DFT results

Task: estimate the r²SCAN result for the Rh2Si-terminated MnP-type RhSi(101) / 7 atomic planes of Ta-terminated rock-salt TaN(111) / Rh2Si-terminated MnP-type RhSi(101) junction (listed from the bottom up, matched at 4:12:4 surface cells, strained by up to 3.1%, each crystal's close-packed rows turned from the last one's by 11° then 11°, the two leads aligned) (remark: an idealized interface; a layer is distorted or partly rebuilt).
Answer: RhSi/TaN interfacial spacing (RhSi underneath) 1.97 angstrom, shortest Si–N interatomic distance at the lower RhSi/TaN interface 3.57 angstrom, shortest Si–Ta interatomic distance at the lower RhSi/TaN interface 2.62 angstrom, shortest Rh–N interatomic distance at the lower RhSi/TaN interface 3.33 angstrom and shortest Rh–Ta interatomic distance at the lower RhSi/TaN interface 2.58 angstrom

Task: estimate the r²SCAN result for the bcc Mo(110) / C11b WSi2(110) junction (listed from the bottom up, matched at 10:4 surface cells, strained by up to 0.7%, each crystal's close-packed rows turned from the last one's by 5°) (remark: an idealized interface; a lower structure may exist).
Answer: interlayer distance, lower Mo to upper WSi2 2.32 angstrom, shortest interfacial Mo–Si bond length, lower Mo to upper WSi2 2.57 angstrom and shortest interfacial Mo–W bond length, lower Mo to upper WSi2 2.70 angstrom